{"compound": "bare (010) face of beta-Ga2O3", "system": "surface O atom (bonded to 2 Ga, and to Mo of the adsorbate; 0.2 Å above the adsorbate-free surface's top heavy atom) beside reacted MoO2Cl2 (split into ClMoO2 (on Ga and O) and Cl (on Ga)), adsorption density 0.73 nm⁻²", "method": "r2SCAN+rVV10", "remark": "the surface is metastable, as it has a lower form; other products may be lower", "shortest O–Ga bond [Å]": 1.94, "longest O–Ga bond length [Å]": 2.10, "surface–adsorbate O–Mo bond length [Å]": 1.99}
{"compound": "gallium zinc oxide (amorphous, 1 Ga per 5 Zn)", "system": "O atom (bonded to 4 Zn at 1.94 to 2.01 Å), defect-free, melt-quenched sample 5", "method": "LAK on r2SCAN geometries", "remark": "such values missed their lab check; a learned potential made the glass", "C_Q(¹⁷O) [MHz]": 3.10}
{"compound": "beta-ZrF4 (-111)", "system": "ligand transfer F* + Zn(CH3)2 → CH3* + ZnF(CH3), which hands CH3 to a top Zr atom (originally bonded to 6 F), 1.80 nm² surface cell", "method": "HSE06-D3(BJ)//r2SCAN+rVV10", "remark": "r2SCAN+rVV10 missed its lab check on barriers", "intrinsic activation energy (relative to the adsorbed reactant) [eV]": 0.75, "transition-state energy vs. reactants at infinite separation [eV]": 0.18, "activation energy of the reverse reaction, measured from the adsorbed products [eV]": 0.01, "overall barrier including desorption (largest rise from any state to a later one) [eV]": 1.88}
{"compound": "monoclinic hafnia", "system": "Zr replacing Hf neighboring Ti replacing Hf, charge 0, atom: O with 1 Ti at 1.92 Å, 1 Zr at 2.09 Å and 1 Hf at 2.16 Å, 1.9 Å from the defect", "method": "PBEsol ΔSCF on r2SCAN geometries", "remark": "such values missed their lab check", "O 1s XPS chemical shift vs. the equivalent site in the defect-free crystal [eV]": -0.05, "O 1s core-level shift with respect to the site-averaged pristine bulk value [eV]": -0.28}